Relaxed structures from a DFT study of Sb on Al's site at the Al core of the 90° Shockley partial in AlSb (F-43m)

They can include metastable forms and reference structures, such as a clean host or a free molecule. Learned potentials proposed many of the starting structures, and made any amorphous part.

The defect in the dipole's cell (Al287Sb289, charge -2), relaxed in r2SCAN:
576
Lattice="21.3824 -21.4636 0.0156 23.9224 21.4636 -0.0279 0 0 17.4789" pbc="T T T"
Sb 22.234 -18.336 0.013
Al 24.727 -17.422 0.014
Sb 17.065 -14.759 0.015
Sb 24.626 -14.746 0.013
Al 19.591 -13.857 0.018
Al 27.108 -13.793 0.006
Sb 11.956 -11.193 0.025
Sb 19.563 -11.177 0.021
Sb 27.086 -11.134 0.008
Al 14.504 -10.299 0.005
Al 22.089 -10.279 0.016
Sb 22.131 -7.602 0.022
Sb 29.623 -7.605 0.008
Al 9.404 -6.653 0.023
Al 17.108 -6.711 0.017
Al 24.653 -6.693 0.014
Al 32.134 -6.742 0.024
Sb 32.176 -4.081 0.023
Sb 17.254 -4.034 0.023
Sb 24.783 -4.02 0.019
Al 4.168 -3.109 0.007
Al 19.813 -3.137 0.016
Al 27.305 -3.103 0.001
Sb 20.162 -0.473 0.011
Sb 27.643 -0.442 -0.003
Al 1.241 0.457 0.031
Al 22.689 0.457 -0.001
Al 8.524 0.554 0.027
Sb 23.024 3.124 0.008
Sb 30.644 3.078 0
Sb 38.575 3.078 0.008
Sb 15.615 3.231 -0.006
Al 33.262 3.892 0.039
Al 25.566 4.034 0.007
Al 41.092 4.026 -0.009
Al 18.11 4.062 0.008
Sb 33.314 6.615 0.018
Sb 18.197 6.72 0.006
Sb 25.688 6.713 0.006
Al 20.698 7.609 0.003
Al 28.227 7.604 0.011
Al 35.855 7.552 -0.005
Sb 20.725 10.277 0.002
Sb 28.27 10.289 0.003
Al 15.719 11.125 0.017
Al 23.229 11.183 -0.004
Al 30.806 11.184 0.013
Sb 15.695 13.78 0.046
Sb 23.191 13.858 -0.011
Sb 30.793 13.878 -0.003
Al 18.185 14.678 -0.015
Al 25.701 14.761 -0.011
Sb 25.582 17.437 -0.022
Al 20.546 18.309 -0.018
Sb 3.789 -0.441 0.087
Al 34.695 -3.301 0.159
Al 15.072 0.63 0.314
Sb 35.163 -0.684 0.611
Al 12.681 0.655 1.358
Sb 37.815 -0.657 1.909
Sb 31.245 -0.479 2.122
Sb 11.927 3.172 2.05
Al 14.375 4.145 2.147
Al 9.469 7.648 2.12
Sb 18.478 -18.33 2.194
Al 20.986 -17.423 2.2
Sb 20.866 -14.749 2.2
Sb 28.349 -14.685 2.18
Al 15.745 -13.913 2.201
Al 23.376 -13.85 2.197
Sb 15.751 -11.212 2.206
Sb 23.342 -11.176 2.198
Sb 30.826 -11.166 2.17
Al 33.348 -10.352 2.183
Al 18.288 -10.294 2.21
Al 25.848 -10.261 2.198
Al 10.698 -10.239 2.212
Sb 33.338 -7.709 2.187
Sb 18.34 -7.605 2.222
Sb 25.882 -7.593 2.199
Sb 10.738 -7.519 2.21
Al 13.343 -6.734 2.215
Al 20.882 -6.707 2.21
Al 28.396 -6.705 2.189
Sb 5.484 -3.986 2.207
Sb 21.023 -4.028 2.223
Sb 28.491 -4.033 2.189
Al 38.249 -3.287 2.166
Al 31.004 -3.158 2.2
Al 23.561 -3.112 2.202
Sb 23.865 -0.442 2.208
Al 19.032 0.429 2.232
Al 26.411 0.476 2.167
Al 42.812 0.47 2.164
Sb 4.585 3.129 2.184
Sb 19.291 3.103 2.193
Sb 26.818 3.137 2.194
Al 37.159 3.875 2.18
Al 21.8 4.021 2.197
Al 29.402 4.003 2.19
Al 7.029 4.126 2.155
Sb 37.121 6.599 2.177
Sb 21.924 6.698 2.19
Sb 29.496 6.694 2.194
Sb 14.446 6.788 2.18
Al 16.962 7.6 2.188
Al 24.439 7.612 2.19
Al 32.058 7.552 2.21
Sb 16.975 10.254 2.195
Sb 24.484 10.291 2.185
Sb 32.095 10.267 2.194
Al 19.47 11.156 2.187
Al 27.006 11.196 2.186
Sb 19.433 13.822 2.182
Sb 26.986 13.879 2.177
Al 21.923 14.736 2.176
Al 29.512 14.793 2.183
Sb 21.805 17.407 2.164
Al 24.289 18.327 2.163
Sb 23.946 20.999 2.175
Al 35.837 -6.863 2.275
Sb 13.582 -4.112 2.273
Al 16.089 -3.122 2.252
Al 7.997 -3.004 2.262
Sb 16.539 -0.472 2.261
Al 5.088 0.474 2.257
Sb 34.509 3.014 2.28
Sb 35.796 -4.219 2.369
Sb 7.688 -0.332 2.394
Al 33.724 0.428 2.55
Sb 12.756 -0.438 3.895
Al 38.899 0.435 4.197
Al 12.233 -3.049 4.289
Sb 41.493 -0.467 4.269
Al 30.093 0.447 4.303
Sb 15.542 3.102 4.313
Sb 38.549 3.098 4.345
Al 41.09 4.011 4.342
Al 10.731 4.128 4.261
Sb 10.715 6.782 4.291
Al 20.54 18.329 4.336
Sb 22.241 -18.334 4.386
Al 24.737 -17.426 4.388
Sb 17.06 -14.774 4.382
Sb 24.62 -14.755 4.382
Al 19.587 -13.87 4.384
Al 27.113 -13.841 4.381
Sb 11.96 -11.199 4.393
Sb 19.565 -11.19 4.388
Sb 27.07 -11.179 4.38
Al 14.509 -10.307 4.415
Al 22.088 -10.288 4.384
Al 29.578 -10.315 4.361
Sb 29.573 -7.665 4.373
Sb 14.555 -7.621 4.427
Sb 22.135 -7.611 4.388
Al 32.095 -6.886 4.372
Al 17.096 -6.685 4.419
Al 24.653 -6.694 4.382
Al 9.461 -6.541 4.389
Sb 32.08 -4.255 4.36
Sb 39.475 -4.1 4.38
Sb 24.782 -4.021 4.384
Sb 9.511 -3.807 4.374
Al 4.138 -3.127 4.382
Al 19.822 -3.12 4.435
Al 27.303 -3.118 4.373
Sb 3.766 -0.457 4.376
Sb 27.575 -0.446 4.368
Al 15.251 0.412 4.405
Al 1.241 0.462 4.367
Al 22.683 0.461 4.425
Sb 23.032 3.127 4.384
Sb 30.65 3.091 4.4
Sb 8.232 3.278 4.35
Al 18.048 3.992 4.367
Al 25.571 4.041 4.377
Sb 33.312 6.632 4.424
Sb 18.168 6.666 4.369
Sb 25.699 6.723 4.374
Al 13.213 7.642 4.364
Al 20.672 7.577 4.373
Al 28.237 7.62 4.372
Al 35.862 7.551 4.371
Sb 20.712 10.25 4.368
Sb 13.207 10.287 4.372
Sb 28.292 10.312 4.367
Al 15.73 11.098 4.389
Al 23.216 11.167 4.37
Al 30.831 11.225 4.367
Sb 15.717 13.742 4.417
Sb 23.181 13.842 4.361
Sb 30.846 13.933 4.359
Al 18.183 14.696 4.371
Al 25.688 14.747 4.36
Sb 25.56 17.421 4.352
Sb 17.261 -3.998 4.476
Al 34.512 -3.318 4.542
Sb 20.137 -0.451 4.478
Al 33.279 3.921 4.472
Al 8.817 0.688 4.678
Sb 33.991 -0.695 5.022
Al 11.181 0.639 5.752
Sb 31.385 -0.663 6.349
Sb 37.918 -0.509 6.439
Sb 11.904 3.157 6.421
Sb 30.828 -11.175 6.544
Sb 5.477 -4.025 6.548
Al 30.969 -3.293 6.543
Al 38.21 -3.189 6.542
Al 7.995 -3.061 6.54
Al 42.742 0.446 6.48
Al 14.397 4.034 6.51
Sb 14.429 6.703 6.534
Al 9.476 7.631 6.494
Sb 19.437 13.802 6.545
Sb 26.972 13.858 6.544
Al 21.919 14.745 6.541
Al 29.495 14.762 6.538
Sb 21.797 17.422 6.527
Al 24.284 18.337 6.532
Sb 23.931 21.011 6.512
Sb 18.447 -18.347 6.561
Al 20.963 -17.441 6.567
Sb 20.852 -14.763 6.572
Sb 28.355 -14.705 6.572
Al 15.798 -13.883 6.582
Al 23.364 -13.864 6.568
Sb 15.789 -11.203 6.589
Sb 23.33 -11.188 6.571
Al 18.316 -10.289 6.58
Al 25.835 -10.274 6.561
Al 33.34 -10.327 6.573
Al 10.699 -10.24 6.575
Sb 33.331 -7.681 6.583
Sb 18.37 -7.609 6.585
Sb 25.865 -7.608 6.569
Sb 10.714 -7.523 6.574
Al 35.842 -6.86 6.606
Al 20.907 -6.711 6.582
Al 28.38 -6.742 6.561
Al 13.271 -6.612 6.574
Sb 28.45 -4.08 6.565
Sb 21.072 -4.037 6.599
Sb 13.331 -3.899 6.587
Al 23.602 -3.114 6.588
Al 15.946 -3.046 6.632
Sb 7.378 -0.44 6.63
Sb 23.93 -0.448 6.589
Al 18.823 0.445 6.644
Al 4.89 0.456 6.595
Al 26.455 0.483 6.577
Sb 4.593 3.132 6.555
Sb 19.262 3.104 6.564
Sb 26.814 3.147 6.568
Sb 34.725 3.078 6.649
Al 21.787 4.011 6.564
Al 29.381 4.029 6.563
Al 37.264 3.997 6.569
Al 7.06 4.099 6.565
Sb 21.916 6.691 6.56
Sb 29.489 6.715 6.563
Sb 37.185 6.687 6.554
Al 16.941 7.56 6.554
Al 24.436 7.6 6.56
Al 32.041 7.6 6.58
Sb 16.972 10.216 6.564
Sb 24.479 10.279 6.554
Sb 32.084 10.299 6.561
Al 19.465 11.136 6.552
Al 27.002 11.178 6.553
Sb 35.803 -4.216 6.653
Sb 16.207 -0.369 6.772
Al 35.459 0.478 6.873
Sb 11.146 -0.431 8.281
Al 11.801 -3.028 8.647
Al 10.743 4.103 8.62
Al 24.728 -17.43 8.748
Sb 24.625 -14.752 8.75
Al 27.108 -13.801 8.738
Sb 27.084 -11.14 8.745
Al 29.596 -10.267 8.725
Sb 14.549 -7.578 8.738
Sb 29.618 -7.606 8.747
Sb 39.464 -4.117 8.71
Al 4.172 -3.117 8.742
Sb 41.613 -0.474 8.702
Sb 27.774 -0.443 8.691
Al 30.375 0.449 8.683
Al 39.074 0.396 8.655
Sb 8.295 3.131 8.716
Sb 30.697 3.115 8.718
Sb 38.563 3.062 8.743
Sb 15.626 3.26 8.735
Al 41.086 4.003 8.736
Al 18.12 4.077 8.749
Sb 18.198 6.731 8.748
Sb 25.689 6.71 8.749
Sb 10.706 6.759 8.674
Al 13.212 7.608 8.717
Al 20.699 7.616 8.744
Al 35.871 7.571 8.742
Sb 13.206 10.259 8.732
Sb 20.724 10.283 8.743
Sb 28.267 10.28 8.744
Al 15.725 11.09 8.745
Al 23.228 11.188 8.737
Sb 23.187 13.863 8.729
Sb 30.773 13.865 8.735
Al 18.179 14.684 8.72
Al 25.697 14.761 8.727
Sb 25.581 17.437 8.714
Al 20.533 18.314 8.712
Sb 22.233 -18.34 8.751
Sb 17.069 -14.78 8.767
Al 19.59 -13.865 8.762
Sb 11.96 -11.177 8.766
Sb 19.571 -11.183 8.768
Al 14.503 -10.275 8.755
Al 22.094 -10.282 8.761
Sb 22.145 -7.604 8.77
Al 32.133 -6.755 8.766
Al 9.374 -6.666 8.759
Al 17.105 -6.697 8.762
Al 24.666 -6.688 8.763
Sb 32.183 -4.09 8.764
Sb 9.279 -3.985 8.752
Sb 17.244 -4.019 8.767
Sb 24.816 -4.011 8.772
Al 19.813 -3.128 8.769
Al 27.344 -3.104 8.765
Sb 3.771 -0.451 8.816
Sb 20.175 -0.465 8.757
Al 8.655 0.441 8.777
Al 1.219 0.452 8.756
Al 22.711 0.456 8.762
Sb 23.027 3.124 8.752
Al 25.569 4.032 8.757
Al 33.302 3.959 8.787
Sb 33.322 6.663 8.752
Al 28.228 7.596 8.756
Al 30.8 11.177 8.752
Sb 15.708 13.735 8.761
Al 34.703 -3.295 8.879
Al 15.089 0.67 9.059
Sb 35.178 -0.681 9.236
Al 12.723 0.663 10.134
Sb 13.327 -3.89 10.781
Sb 37.81 -0.653 10.757
Sb 11.925 3.174 10.792
Al 9.462 7.66 10.847
Sb 18.47 -18.34 10.939
Al 20.977 -17.427 10.936
Sb 20.867 -14.753 10.941
Sb 28.352 -14.698 10.903
Al 15.748 -13.91 10.944
Al 23.377 -13.851 10.934
Sb 15.758 -11.206 10.94
Sb 23.35 -11.176 10.94
Sb 30.819 -11.156 10.906
Al 18.295 -10.289 10.949
Al 25.856 -10.255 10.935
Al 33.337 -10.336 10.931
Sb 33.325 -7.691 10.947
Sb 25.899 -7.586 10.942
Sb 10.711 -7.518 10.944
Al 28.413 -6.692 10.937
Al 13.268 -6.6 10.882
Sb 5.486 -3.99 10.939
Sb 28.532 -4.021 10.949
Al 38.237 -3.286 10.915
Al 15.977 -3.07 10.923
Sb 23.956 -0.44 10.943
Al 26.544 0.455 10.922
Al 42.783 0.458 10.898
Sb 4.591 3.127 10.914
Sb 19.292 3.114 10.935
Sb 26.844 3.128 10.929
Al 37.164 3.872 10.927
Al 21.803 4.027 10.938
Al 29.429 3.983 10.945
Al 7.043 4.106 10.861
Al 14.373 4.149 10.891
Sb 37.13 6.6 10.92
Sb 21.924 6.702 10.93
Sb 29.508 6.68 10.931
Sb 14.445 6.791 10.925
Al 16.96 7.604 10.934
Al 24.44 7.613 10.932
Sb 16.972 10.257 10.942
Sb 24.482 10.292 10.925
Sb 32.092 10.272 10.936
Al 19.466 11.164 10.926
Al 27.005 11.194 10.925
Sb 19.424 13.83 10.921
Sb 26.978 13.877 10.917
Al 21.915 14.741 10.914
Al 29.503 14.789 10.921
Sb 21.789 17.411 10.899
Al 24.273 18.327 10.891
Sb 23.922 20.997 10.897
Al 10.697 -10.237 10.956
Sb 18.347 -7.598 10.959
Al 35.846 -6.915 10.976
Al 20.892 -6.702 10.952
Sb 35.818 -4.3 11.042
Sb 21.043 -4.022 10.96
Al 23.589 -3.104 10.952
Al 31.054 -3.148 10.965
Al 8.01 -3.032 10.967
Sb 31.341 -0.477 10.957
Sb 16.541 -0.448 10.999
Al 19.038 0.44 10.97
Al 5.081 0.47 10.973
Sb 34.518 3.052 10.998
Al 32.064 7.559 10.961
Sb 7.68 -0.357 11.117
Al 33.825 0.447 11.176
Sb 12.758 -0.392 12.675
Al 12.147 -2.988 13.002
Al 38.934 0.395 13
Al 10.711 4.169 12.978
Sb 10.708 6.816 13.021
Sb 22.239 -18.33 13.118
Al 24.734 -17.417 13.114
Sb 17.061 -14.781 13.121
Sb 24.627 -14.745 13.117
Al 19.587 -13.871 13.123
Al 27.12 -13.824 13.102
Sb 11.961 -11.195 13.132
Sb 19.57 -11.189 13.126
Sb 27.088 -11.159 13.114
Al 14.493 -10.258 13.112
Al 22.095 -10.284 13.123
Al 29.595 -10.276 13.103
Sb 22.148 -7.607 13.127
Sb 29.612 -7.618 13.121
Sb 14.522 -7.547 13.09
Al 32.122 -6.762 13.129
Al 17.082 -6.671 13.139
Al 24.668 -6.685 13.126
Al 9.449 -6.54 13.128
Sb 39.472 -4.09 13.131
Sb 17.195 -3.982 13.144
Sb 24.816 -4.013 13.128
Sb 9.47 -3.803 13.123
Al 4.115 -3.125 13.099
Al 19.784 -3.113 13.134
Al 27.345 -3.1 13.142
Sb 35.126 -0.683 13.126
Sb 3.749 -0.454 13.09
Sb 41.538 -0.459 13.052
Sb 27.713 -0.442 13.141
Al 1.228 0.464 13.085
Al 22.709 0.456 13.139
Sb 15.545 3.112 13.056
Sb 23.041 3.125 13.117
Sb 38.538 3.069 13.096
Sb 8.213 3.311 13.083
Al 18.05 4.003 13.11
Al 25.584 4.031 13.114
Al 41.07 3.999 13.086
Sb 18.167 6.676 13.116
Sb 25.704 6.715 13.109
Al 35.867 7.549 13.114
Al 20.672 7.582 13.112
Al 28.243 7.612 13.109
Al 13.212 7.655 13.105
Sb 13.208 10.3 13.112
Sb 20.709 10.255 13.106
Sb 28.292 10.306 13.105
Al 15.73 11.117 13.135
Al 23.213 11.17 13.109
Al 30.83 11.222 13.112
Sb 23.176 13.845 13.1
Sb 30.838 13.932 13.101
Al 18.179 14.71 13.114
Al 25.683 14.747 13.099
Sb 25.542 17.42 13.079
Al 20.54 18.339 13.082
Sb 32.155 -4.114 13.162
Al 34.644 -3.258 13.194
Sb 20.152 -0.45 13.2
Al 15.264 0.426 13.155
Sb 30.668 3.079 13.154
Al 33.28 3.911 13.216
Sb 33.321 6.627 13.165
Sb 15.71 13.76 13.161
Al 30.296 0.396 13.265
Al 8.776 0.719 13.376
Al 11.135 0.763 14.422
Sb 11.895 3.239 15.141
Sb 13.396 -3.968 15.179
Al 7.921 -3.013 15.234
Al 42.799 0.454 15.231
Al 9.476 7.647 15.234
Sb 18.452 -18.342 15.302
Al 20.966 -17.434 15.305
Sb 20.86 -14.756 15.31
Sb 28.347 -14.67 15.304
Al 15.777 -13.88 15.303
Al 23.373 -13.853 15.306
Sb 15.77 -11.188 15.292
Sb 23.343 -11.176 15.31
Sb 30.833 -11.159 15.284
Al 18.305 -10.288 15.307
Al 25.851 -10.256 15.299
Al 33.342 -10.301 15.309
Al 10.696 -10.247 15.316
Sb 33.338 -7.654 15.319
Sb 18.357 -7.606 15.305
Sb 25.895 -7.586 15.31
Sb 10.71 -7.526 15.308
Al 13.274 -6.66 15.304
Al 20.896 -6.71 15.308
Al 28.411 -6.687 15.306
Sb 5.433 -4.021 15.272
Sb 21.041 -4.035 15.304
Sb 28.538 -4.022 15.322
Al 38.23 -3.155 15.302
Al 23.58 -3.116 15.305
Al 31.032 -3.043 15.326
Sb 23.925 -0.452 15.311
Sb 31.718 -0.481 15.34
Sb 37.923 -0.487 15.27
Sb 7.337 -0.397 15.339
Al 4.851 0.468 15.313
Al 26.453 0.47 15.293
Sb 4.573 3.145 15.288
Sb 19.265 3.102 15.3
Sb 26.819 3.138 15.305
Al 37.228 3.949 15.306
Al 21.79 4.01 15.297
Al 29.39 4.027 15.309
Al 7.025 4.143 15.286
Al 14.404 4.05 15.251
Sb 14.435 6.716 15.272
Sb 21.918 6.69 15.295
Sb 29.489 6.713 15.303
Sb 37.171 6.653 15.296
Al 16.943 7.58 15.3
Al 24.438 7.598 15.293
Al 32.045 7.584 15.324
Sb 16.968 10.239 15.315
Sb 24.48 10.278 15.29
Sb 32.085 10.289 15.304
Al 19.467 11.141 15.292
Al 27.002 11.177 15.29
Sb 19.437 13.804 15.284
Sb 26.972 13.858 15.282
Al 21.92 14.746 15.284
Al 29.495 14.766 15.281
Sb 21.801 17.421 15.269
Al 24.288 18.338 15.273
Sb 23.973 21.016 15.263
Al 35.844 -6.816 15.354
Sb 35.813 -4.174 15.392
Al 15.978 -3.048 15.358
Al 18.834 0.443 15.371
Sb 34.688 3.001 15.386
Sb 16.221 -0.375 15.508
Al 35.281 0.347 15.532
Sb 10.984 -0.171 16.944
Al 30.212 0.404 17.317
Sb 41.675 -0.474 17.45
Al 39.171 0.44 17.38
Al 10.727 4.113 17.366
Sb 10.705 6.768 17.415
Al 29.6 -10.266 17.469
Sb 14.559 -7.61 17.472
Sb 39.478 -4.13 17.452
Sb 9.118 -3.969 17.455
Sb 11.846 -2.935 17.47
Sb 8.244 3.22 17.454
Al 13.213 7.612 17.453
Sb 13.211 10.263 17.46
